Computed values

DFT-HSE06 gives an O vacancy with 2 N in place of 2 O beside it near the interface of amorphous HfO2 on amorphous In3GaZn2O8 (0.5 Å into the amorphous In3GaZn2O8 from interface 1) (remark: one site in one model; the glass itself may hold the carrier; involves a charge at which two N have bonded as N2 or its anion; the defect moves or rebonds away from this site; this method missed its lab check) a +6/+5 CTL referenced to the VBM of amorphous In3GaZn2O8 of 1.67 eV.
TASK predicts that O_i point defect near the interface of a-Al2O3 on a-In3GaZn2O8 (distance to interface 1 = 1.3 Å, in a-Al2O3, CN(O) = 2 at q = +2, CN(Al) = 3 at q = -2) (remark: one site in one model; the glass itself may hold the carrier; includes a wider rearrangement of the stack; the defect moves or rebonds away from this site; not converged with the cell's size; its depth differs with its charge; the same calculation in HSE06 missed its lab check) has a 0/-2 CTL referenced to the VBM of amorphous In3GaZn2O8 of 0.46 eV.